crystal & symmetry & case & functional & remark & result \\
\hline
Zr$_2$CaTeO$_8$ & Cmmm & - & HSE06 & - & distance from Te to its farthest first-shell neighbor 1.957 Å \\
CuAgPS$_4$ & I$\bar{4}$ & - & OFR2 & - & calculated bandgap energy 0.00 eV \\
LaGaSe2 & Pmc21 & - & GGA-PBEsol & - & CBM effective mass 0.49 m0 \\
L12 Pd$_3$Pt & - & - & r²SCAN & - & density of states within about 0.4 eV of the Fermi energy 1.573 states/eV per atom \\
Nb$_5$VN$_3$ & Cm & - & vdW-DF3-opt2 & - & calculated bandgap energy 0.00 eV \\
Sr$_2$GeO$_4$ & Ama2 & -1% (010) biaxial strain & r2SCAN0 & - & calculated min. direct gap 6.024 eV \\
Ga$_3$InPSb$_2$As & Pmm2 & - & HSE06 & - & mass per unit volume 5.271 g cm⁻³; avg. NN distance r$_{NN}$ 2.514 Å; cell length a 4.223 Å; cell length b 8.405 Å; cell length c 5.977 Å; average distance d$_{avg}$ from As to the 4 nearest atoms 2.531 Å \\
RuNbSb half-Heusler & - & -2.4% (001) biaxial strain & r²SCAN & - & strain energy per atom 21.54 meV/atom; mean in-plane normal stress in the tension-positive convention -7.324 GPa \\
ScInO2ClBr & Pmm2 & - & r2SCAN+D3(BJ) & - & cell length a 3.555 Å; cell length b 3.999 Å; cell length c 8.386 Å; mass per unit volume 4.278 g cm⁻³; avg. NN distance r$_{NN}$ 2.262 Å; average distance d$_{avg}$ from Sc to the 4 nearest atoms 2.123 Å \\
TiLuNO$_2$ & I2$_1$2$_1$2$_1$ & - & GGA-PBEsol & - & volume 11.1 A^3/atom \\
Rh$_2$Ta & Cmmm & - & r2SCAN-L & - & calculated bandgap energy 0.00 eV \\
PbHgSe$_2$ & P$\bar{4}$m2 & - & HISS+SOC & - & calculated bandgap energy 0.79 eV \\
AlAu$_2$ & Cmc2$_1$ & - & r²SCAN & - & lowest zone-center optical phonon frequency (negative if imaginary) 33.33 cm-1 \\
Cl$_{6}$GeRbSc & P312, trigonal & - & GGA-PBEsol & - & bulk modulus K 16 GPa \\
TiSiC$_2$ & P3m1 & pressure: 12 GPa & r²SCAN & without LO-TO splitting & highest optical phonon frequency at Γ 791 cm-1 \\
Zn$_2$CdMgSe$_4$ & R3m & - & r²SCAN & - & harmonic average of the effective mass of holes over crystal directions 0.407 m0 \\